We ran PBEsol ΔSCF on r2SCAN geometries on the Si–Cu complex (Si$_{Hf}$–Cu$_{i}$) in baddeleyite-type HfO$_2$ (charge -1, atom: Cu with 5 O at 2.04 to 2.42 Å, 1 Si at 2.16 Å and 3 Hf at 2.73 to 2.80 Å, part of the defect) (remark: such values missed their lab check, which had only other elements) and found that its Cu 2p core-level binding energy shift relative to substitutional Cu on the Hf site in charge state -3 is 1.61 eV.